Calculated properties

Within r²SCAN+rVV10, Cs₂PbBi (space group Pbcm) is found to have a nearest neighbours (Pb–Bi) of 3.10 Å and a nearest neighbours (Cs–Bi) of 3.85 Å. Ba₃MgGa₄ (space group Pmmn) was studied in r2SCAN, where its nearest neighbours (Ga–Ga) equals 2.68 Å, its nearest neighbours (Mg–Ga) equals 2.70 Å and its nearest neighbours (Ba–Mg) equals 3.29 Å. NiRuAl2 (space group P4/mmm) was studied in r2SCAN, where its nearest neighbours (Ni–Al) equals 2.54 Å and its nearest neighbours (Ru–Al) equals 2.54 Å. YZrCu₂ (space group P4/mmm) was studied in r2SCAN, where its nearest neighbours (Zr–Cu) equals 2.78 Å and its nearest neighbours (Y–Cu) equals 3.06 Å. Tl₆TeS₂ (space group P31m) was studied in r²SCAN+rVV10, where its nearest neighbours (Tl–S) equals 2.92 Å and its nearest neighbours (Tl–Te) equals 3.16 Å. Within r2SCAN, NaCa2TcO5 (space group Immm) is found to have a nearest neighbours (Tc–O) of 1.89 Å, a nearest neighbours (Ca–O) of 2.26 Å and a nearest neighbours (Na–O) of 2.85 Å. Within r²SCAN+rVV10, Pb₄SeS₃ (space group Cmmm) is found to have a nearest neighbours (Pb–S) of 2.96 Å and a nearest neighbours (Pb–Se) of 3.03 Å. Within r2SCAN, mu-Nb₇Ni₆ is found to have a nearest neighbours (Ni–Ni) of 2.41 Å, a nearest neighbours (Nb–Ni) of 2.55 Å and a nearest neighbours (Nb–Nb) of 2.61 Å. FeNiSn4 (space group P4/mcc) was studied in r2SCAN, where its nearest neighbours (Fe–Fe) equals 2.70 Å, its nearest neighbours (Ni–Ni) equals 2.70 Å and its nearest neighbours (Ni–Sn) equals 2.76 Å. Within r²SCAN+rVV10, K3Sc3USe8 (space group R-3m) is found to have a nearest neighbours (Sc–Se) of 2.72 Å, a nearest neighbours (U–Se) of 2.83 Å and a nearest neighbours (K–Se) of 3.26 Å. TiFe₄Cu (space group F4̄3m) was studied in r2SCAN, where its nearest neighbours (Fe–Fe) equals 2.37 Å, its nearest neighbours (Ti–Fe) equals 2.79 Å and its nearest neighbours (Fe–Cu) equals 2.80 Å. Within r²SCAN+U, Ac2ZnMnO6 (space group C2/m) is found to have a nearest neighbours (Mn–O) of 1.91 Å, a nearest neighbours (Zn–O) of 2.06 Å and a nearest neighbours (Ac–O) of 2.58 Å.